formula & case & method & remark & result \\
\hline
pristine TiN(100) & reaction triazole → C2H2N3* + H* (by N-H scission, with the H going to the surface's N; triazole = 1,2,4-triazole), A = 1.16 nm² per cell & rev-vdW-DF2//r2SCAN+rVV10 & r2SCAN+rVV10 missed its lab check on barriers & energy barrier with respect to the adsorbed state 0.30 eV; transition-state energy relative to the separated reactants -0.73 eV \\
β-Si3N4(0001) with 6.0 NH2 and 6.0 NH per nm² & reaction N-H* + SiMe3(OMe) → N-SiMe3* + MeOH (first ligand exchange), 1.50 nm² cell & HSE06-D3(BJ)//r2SCAN+rVV10 & r2SCAN+rVV10 missed its lab check on barriers & activation energy with respect to the adsorbed reactant 1.38 eV; transition-state energy relative to the separated reactants 0.84 eV; reverse activation energy from the adsorbed products 1.06 eV; overall reaction barrier, maximum energy rise from any state to a subsequent state, including product desorption 1.38 eV \\
hydroxylated monoclinic ZrO$_{2}$(001) with 7.5 bridging OH/nm² & reaction O-H* + ZrCp(NMe2)3 → O-Zr(C5H5)(NMe2)2* + HNMe2 (first ligand exchange), A = 1.07 nm² per surface cell & ωB97M-V//r2SCAN+rVV10 & r2SCAN+rVV10 missed its lab check on barriers & activation energy with respect to the adsorbed reactant 0.20 eV; transition-state energy relative to the separated reactants -1.34 eV; reverse activation energy from the adsorbed products 0.32 eV \\
bare Co(0001) surface & reaction Ru(EtCp)(NC4H4) → C11H12NRu* + H* (by C-H scission; Ru(EtCp)(NC4H4) = (ethylcyclopentadienyl)(pyrrolyl)ruthenium), A = 0.84 nm² per cell & RPBE//r2SCAN+rVV10 & r2SCAN+rVV10 missed its lab check on barriers; a higher saddle may lie on the way; crowded by its periodic images; the adsorbed molecule has a nearly broken bond & energy barrier with respect to the adsorbed state 1.42 eV \\
amorphous SiO2 with 4.1 OH per nm² & reaction C4H10O3P* + H2 → BuPO3H2 + H* at a full inhibitor layer of butylphosphonic acid (bound by BuPO3H2 + OH* → PC4H10O3* + H2O; 3.4 per nm²), 1.45 nm² cell & ωB97M-V//r2SCAN+rVV10 & r2SCAN+rVV10 missed its lab check on layers' densities and losses; one patch of a glass that a learned potential made; the slab has a lower form & energy barrier with respect to the adsorbed state 1.68 eV; transition-state energy relative to the separated reactants 1.53 eV; E(adsorbed products) − E(separated reactants) 0.59 eV; ΔE, separated reactants → separated products 1.97 eV; energy cost of desorbing the volatile by-product 1.37 eV \\
amorphous HfO2 with 6.7 OH per nm² & reaction OH* + triazole → C2H2N3* + H2O (triazole = 1,2,4-triazole), 1.19 nm² cell & ωB97M-V//r2SCAN+rVV10 & r2SCAN+rVV10 missed its lab check on barriers; a lower path may exist; one patch of a glass that a learned potential made & energy barrier with respect to the adsorbed state 0.85 eV; transition-state energy relative to the separated reactants -0.75 eV \\
otherwise clean pseudomorphic Si$_{0.5}$Ge$_{0.5}$(001)-2×1 on Si (−2.0% in-plane strain) & reaction GeH2* → GeH* + H* (decomposition of an adsorbed fragment; the group's H moves to a surface Si atom that is two bonds from its site) bridging the two atoms of one dimer (Si and Si), A = 2.36 nm² per surface cell & HSE06-D3(BJ)//r2SCAN+rVV10 & r2SCAN+rVV10 missed its lab check on barriers; one random arrangement of the alloy & reaction barrier 0.98 eV; E$_{a}$,rev 1.03 eV \\
Si(100)-(2×1) passivated with one H per dimer atom (two per dimer) & etch step (*Si)2(*SiH)SiH + H2O(g) → (*Si)(*SiH)SiH(OH) + *SiH (H2O breaking the Si-Si back bond), surface area of 1.18 nm² per cell & ωB97M-V//r2SCAN+rVV10 & r2SCAN+rVV10 missed its lab check on barriers & reaction barrier with respect to the adsorbed reactant 1.72 eV; transition-state energy relative to the separated reactants 1.45 eV; reverse reaction barrier 1.56 eV; maximum energy climb along the reaction path, from any state to a later one 1.72 eV \\
clean (001) surface of germanium with 2×1 periodicity & reaction BH3(g) → BH2* + H* (dissociative adsorption) at neighbouring atoms of two dimers in one row (bare Ge and bare Ge), A = 2.56 nm² per surface cell & r2SCAN+rVV10 & this method missed its lab check on barriers & activation energy with respect to the adsorbed reactant 0.71 eV; transition-state energy relative to the separated reactants -0.77 eV; E$_{a}$,rev 0.49 eV \\
β-ZrF$_{4}$ (100) surface & ligand transfer F* + BCl3 → Cl* + BFCl2, which hands Cl to a top Zr atom (originally bonded to 6 F; already with 2 Cl in place of as many F), surface area of 1.54 nm² per cell & r2SCAN+rVV10 & this method missed its lab check on barriers & reaction barrier with respect to the adsorbed reactant 0.90 eV; transition-state energy relative to the separated reactants 0.37 eV; E$_{TS}$ − E$_{intermediate}$ for the reverse step 0.25 eV \\
otherwise H-covered Ge(001)-2×1 & reaction Ge2H6(g) → GeH3* + GeH3* (dissociative adsorption; GeH3 goes to the Sn atom and GeH3 to the Ge atom) at the two atoms of one dimer (bare Ge and bare Sn), 2.56 nm² cell & HSE06-D3(BJ)//r2SCAN+rVV10 with a ωB97M-V cluster correction & r2SCAN+rVV10 missed its lab check on barriers; a lower path may exist & activation energy with respect to the adsorbed reactant 1.40 eV; transition-state energy relative to the separated reactants 0.73 eV; overall barrier height, largest energy difference between any state and a later, higher one 1.40 eV \\
clean anatase TiO$_{2}$(101) surface & etch step PF3(g) → F (on 1 Ti) + PF2 (on 1 O and 1 Ti) (PF3 breaking its P-F bond), simulation cell of 1.16 nm² & rev-vdW-DF2//r2SCAN+rVV10 & not checked against measurements & reaction barrier measured from the adsorbed initial state 0.71 eV; transition-state energy relative to the separated reactants 0.31 eV; E$_{a}$,rev 1.30 eV; ΔE‡_overall (maximum of E$_{j}$ − E$_{i}$ with state j after state i) 0.71 eV \\
bare Ru(0001) & reaction SiMe3(NEt2) → C7H18NSi* + H* (by C-H scission; SiMe3(NEt2) = (diethylamino)trimethylsilane), 1.01 nm² cell & rev-vdW-DF2//r2SCAN+rVV10 & r2SCAN+rVV10 missed its lab check on barriers & energy barrier with respect to the adsorbed state 0.41 eV; transition-state energy relative to the separated reactants -0.56 eV \\
hexagonal La$_{2}$O$_{3}$(0001) surface with a hydroxyl density of 10.0 OH/nm² & reaction HfCl4 → HfCl3* + Cl*, A = 1.20 nm² per cell & HSE06-D3(BJ)//r2SCAN+rVV10 & r2SCAN+rVV10 missed its lab check on barriers; includes a rearrangement of the surface; other bonds change too; the slab has a lower form; the surface has many forms, and lower ones may exist & energy barrier with respect to the adsorbed state 0.69 eV \\
OH-terminated amorphous Al$_{2}$O$_{3}$ (7.2 OH nm⁻²) & reaction phenol → OPh* + H* (by O-H scission), A = 1.11 nm² per cell & r2SCAN+rVV10 & this method missed its lab check on barriers; a lower path may exist; includes a surface proton's move; one patch of a glass that a learned potential made; the slab has a lower form & energy barrier with respect to the adsorbed state 0.80 eV \\